Calculated properties

Ga<sub>3</sub>SeTe<sub>2</sub> (space group No. 63); r²SCAN+rVV10; ρ 5.30 g/cm3; formation energy ΔE<sub>cp</sub> relative to the most competing phases 9 meV per atom